{"formula": "Cu4 In2 Sn1", "sg": "#63", "xc": "r2SCAN meta-GGA", "bulk elastic modulus [GPa]": 98}
{"formula": "Nb1 O6 V2", "sg": "#7", "xc": "r²SCAN+U", "bulk elastic modulus [GPa]": 196}
{"formula": "Mo3 O12 Rb2 Te1", "sg": "#146", "xc": "r2SCAN meta-GGA", "bulk elastic modulus [GPa]": 36}
{"formula": "Ba2 Co1 N2 Na1", "sg": "#136", "xc": "r2SCAN meta-GGA", "bulk elastic modulus [GPa]": 54}